{"formula": "SrYAuSe3", "case": "(010) surface slab, roughly 8 angstroms thick, using the ordered phase's crystallographic axes, outermost selenium atoms replaced by sulfur", "xc": "GAM", "CBM depth below vacuum [eV]": 3.41}
{"formula": "CaLaZn(110) slab", "sg": "I4mm", "case": "12.7 Å slab", "xc": "r²SCAN+SOC", "remark": "doubtful: it includes the strain energy of another functional's geometry", "E_surf [J/m2]": 0.72}